Simulation summary

We ran rev-vdW-DF2 on RhCl(CO) adsorbed on Rh(111) already carrying 4.0 I adatoms per square nanometre (1.01 nm² surface supercell) and found that its shortest bond from adsorbate Rh to surface Rh is 2.50 Å, its shortest bond from adsorbate C to surface Rh is 2.00 Å, its shortest bond from adsorbate Cl to surface Rh is 2.44 Å, its Rh-C bond length within the adsorbate is 1.95 Å, its C-O bond length within the adsorbate is 1.19 Å and its Rh-Cl bond length within the adsorbate is 2.39 Å.